crystal; space group; case; expt.; method; theoretical band gap [eV]
Ta2Pb; I4/mmm; -2.4% biaxial strain in the (110) plane; -; DFT (LDA); 0.0
TaW3; P4/nmm, #129; -; -; DFT-HSE06; 0.0
CsBiS2; R3m, #160; -; CsBiS2 (β, CsSbS2 type, P21/c): band gap 1.43 eV; GW (G0W0 from HSE06); 2.2
CsNaMg2P2; P4mm, #99; -; -; RS-DDH; 2.1